Crystal, Case, Theory, Remark, Result
amorphous InGaZnO4 (cooled at 3 K/ps), "Ga atom (bonded to 4 O; 2.43 Å from the defect) at an O vacancy holding one H (charge -1; as H on metal; the missing O was bonded to 3 Ga; nearest metals Ga at 1.9 Å, Ga at 2.4 Å, Ga at 2.5 Å, Ga at 2.7 Å and Zn at 3.4 Å)", DFT (r2SCAN), "not checked against measurements; a learned potential made the glass; it may ionize in a larger cell; metals trap two of the electrons, and in HSE06 such forms are almost never as stable as charge +1; without the cell's charged background, about 0.2 eV higher per unit of positive charge; with the core hole its sign may differ", initial-state Ga 1s binding-energy shift (relative to its element's mean in the defect-free film) 0.09 eV; initial-state Ga 1s binding-energy shift (relative to the same atom without the defect) 0.12 eV
a-GaZnO (Ga:Zn = 1:1), "Ga atom (neighbours O at 1.83, 1.86 and 1.89 Å; H at 1.58 Å; nearest metal Zn at 2.98 Å; 1.58 Å from the defect) at an O vacancy holding one H (charge -1; as H on metal; the missing O was bonded to 2 Ga and 1 Zn; nearest metals Ga at 1.9 Å, Zn at 1.9 Å, Ga at 2.4 Å, Zn at 3.2 Å and Ga at 3.3 Å)", DFT (r2SCAN), "not checked against measurements; a learned potential made the glass; metals trap two of the electrons, and in HSE06 such forms are almost never as stable as charge +1; without the cell's charged background, about 0.2 eV higher per unit of positive charge; with the core hole its sign may differ", initial-state Ga 1s binding-energy shift (relative to its element's mean in the defect-free film) -0.11 eV; initial-state Ga 1s binding-energy shift (relative to the same atom without the defect) 0.10 eV
amorphous 1:3:6 indium-gallium-zinc oxide, "Ga atom (neighbours O at 1.83, 1.85 and 1.90 Å; H at 1.57 Å; nearest metal Zn at 3.05 Å; 1.57 Å from the defect) at an O vacancy holding two H (charge +2; as one H on metal and a hydroxyl; the missing O was bonded to 1 In, 1 Ga and 1 Zn; nearest metals Ga at 2.1 Å, Zn at 2.5 Å, In at 2.7 Å, Zn at 3.3 Å and Ga at 3.5 Å)", DFT (r2SCAN), "not checked against measurements; a learned potential made the glass; without the cell's charged background, about 0.2 eV higher per unit of positive charge; with the core hole its sign may differ", initial-state Ga 1s binding-energy shift (relative to its element's mean in the defect-free film) 0.22 eV; initial-state Ga 1s binding-energy shift (relative to the same atom without the defect) -0.06 eV
amorphous 1:1:2 indium-gallium-zinc oxide, "Ga atom (neighbours O at 1.79, 1.84, 1.92 and 1.95 Å; nearest metal Zn at 2.73 Å; 2.45 Å from the defect) at interstitial H (charge +1; as a hydroxyl; nearest metals Ga at 2.5 Å, Zn at 2.6 Å, Zn at 2.6 Å, Ga at 2.7 Å and In at 2.7 Å)", DFT (r2SCAN), "not checked against measurements; a learned potential made the glass; without the cell's charged background, about 0.2 eV higher per unit of positive charge; with the core hole its sign may differ", initial-state Ga 1s binding-energy shift (relative to its element's mean in the defect-free film) 0.09 eV; initial-state Ga 1s binding-energy shift (relative to the same atom without the defect) 0.53 eV
amorphous 1:2:1 indium-gallium-zinc oxide, "Ga atom (neighbours O at 1.79, 1.83, 1.88 and 1.90 Å; nearest metal In at 2.91 Å), melt-quench model no. 3, without defects", DFT (r2SCAN), not checked against measurements; a learned potential made the glass, initial-state Ga 1s binding-energy shift (relative to its element's mean in the defect-free film) 0.00 eV
amorphous In-Ga-Zn oxide (In:Ga:Zn = 1:3:2), "Ga atom (bonded to 4 O; 3.01 Å from the defect) at an O vacancy holding two H (charge 0; as two H on metals; the missing O was bonded to 2 Ga and 1 Zn; nearest metals Ga at 1.9 Å, Ga at 2.0 Å, Zn at 2.2 Å, Ga at 3.1 Å and Ga at 3.2 Å)", DFT (r2SCAN), not checked against measurements; a learned potential made the glass; with the core hole its sign may differ, initial-state Ga 1s binding-energy shift (relative to its element's mean in the defect-free film) -0.42 eV; initial-state Ga 1s binding-energy shift (relative to the same atom without the defect) -0.08 eV
amorphous 1:4:1 indium-gallium-zinc oxide, "Ga atom (bonded to 6 O; 2.55 Å from the defect) at an O vacancy holding two H (charge +2; as one H on metal and a hydroxyl; the missing O was bonded to 1 In and 2 Ga; nearest metals Ga at 1.6 Å, Ga at 2.0 Å, In at 2.6 Å, Ga at 3.2 Å and Ga at 3.3 Å)", DFT (r2SCAN), "not checked against measurements; a learned potential made the glass; without the cell's charged background, about 0.2 eV higher per unit of positive charge; with the core hole its sign may differ", initial-state Ga 1s binding-energy shift (relative to its element's mean in the defect-free film) -0.02 eV; initial-state Ga 1s binding-energy shift (relative to the same atom without the defect) 0.20 eV
Ga₂O₃ in the amorphous state, "Ga atom (bonded to 5 O; 2.89 Å from the defect) at an O vacancy holding two H (charge +2; as one H on metal and a hydroxyl; the missing O was bonded to 3 Ga; nearest metals Ga at 1.8 Å, Ga at 1.8 Å, Ga at 2.6 Å, Ga at 3.1 Å and Ga at 3.5 Å)", DFT (r2SCAN), "not checked against measurements; a learned potential made the glass; without the cell's charged background, about 0.2 eV higher per unit of positive charge; with the core hole its sign may differ", initial-state Ga 1s binding-energy shift (relative to its element's mean in the defect-free film) -0.12 eV; initial-state Ga 1s binding-energy shift (relative to the same atom without the defect) 0.12 eV